DFT results

Task: estimate the r2SCAN+rVV10 with HSE06 band edges result for the Ba_{i} defect in Al3Ba3As5 (space group R-3c) (growth conditions giving the lowest defect formation energy) (remark: further charges may be stable).
Answer: formation energy for E_F in the middle of the band gap 1.10 eV

Q: What does HSE06 give for the O_{N} defect in c-BN (remark: further charges may be stable)?
A: The ZPL (h⁺ capture at q = 0) is 5.49 eV, the structural relaxation energy after a defect of charge 0 captures a hole is 0.97 eV, the mean phonon energy of the q → q + 1 hole-capture transition with q = 0 is 90 meV, the lower bound on the electron–phonon coupling strength (Huang–Rhys S) for hole capture at defect charge 0 is 10.7, the classical hole capture barrier from the configuration coordinate diagram (initial charge 0) is 5.27 eV and the luminescence band maximum for radiative capture of a hole by the defect with charge 0 is 4.52 eV.

Task: estimate the r2SCAN result for a self-trapped hole in Bi25GaO39 (space group P1).
Answer: polaron self-trapping energy 0.43 eV, height of the level above the top of the valence band 1.18 eV and energy cost of the lattice distortion 0.75 eV

Task: estimate the r2SCAN with HSE06 band edges result for F on Se's site in chalcopyrite AgGaSe2 (space group I-42d) (in the growth that favours it most).
Answer: formation energy for E_F in the middle of the band gap 1.23 eV

Q: What does DD-RSH-CAM give for the Li_{Sr} defect in Ga2SrO4 (space group P21/c) (4e Wyckoff site, (x, y, z) = (0.22, 0.61, 0.23))?
A: The emission FWHM at 300 K for electron capture in charge state 0 is 0.80 eV.

Q: What does r2SCAN+rVV10 with HSE06 band edges give for Dy on Cd's site in CdZnTe2 (space group Cm) (site 2a at 0 0 0, in the growth that favours it most) (remark: further charges may be stable)?
A: The formation energy for E_F in the middle of the band gap is 1.13 eV.

Task: estimate the HSE06 result for Cl on O's site in ZrGeO4 (space group I41/a).
Answer: (+/-) CTL above the VBM 4.92 eV and (+/-) CTL below the CBM 0.86 eV

Q: What does r2SCAN with HSE06 band edges give for the Nb_{Zr} defect in wadeite (ZrK2Si3O9)?
A: The unpaired-electron count n_unp at a net charge of +1 is 0.00, the unpaired-electron count n_unp at a net charge of 0 is 1 and the unpaired-electron count n_unp at a net charge of -1 is 2.

Q: What does r2SCAN give for the (100) face of SnPtTe (space group Pca21) (SnTe-terminated, with 2 Pt beneath)?
A: The surface energy per unit area is 0.86 J/m2.

Task: estimate the r2SCAN with HSE06 band edges result for the S_{F} defect in YF3 (space group P63/m) (remark: further charges may be stable).
Answer: ZPL position for electron capture by a center of charge 0 5.22 eV, E_rel (e⁻ capture at q = 0) 1.49 eV, average vibrational quantum for electron capture by a centre of charge 0 44 meV, lower limit of the Huang-Rhys parameter for electron capture at q = 0 33.9, classical electron capture barrier ΔE_b (initial charge 0) 2.35 eV and emission peak energy for radiative electron capture in charge state 0 3.73 eV

Task: estimate the r2SCAN result for the (110) face of AlCuTeS (space group I212121) (CuAlTe2-terminated, with CuAlS2 beneath, from the bulk band edges).
Answer: IP 5.31 eV

Q: What does r2SCAN give for the (11-20) face of wurtzite SiC (SiC-terminated, with SiC beneath, from the bulk band edges)?
A: The electron affinity (EA) is 3.23 eV.
When SiC (phase not stated) is measured, the electron affinity is 4 eV.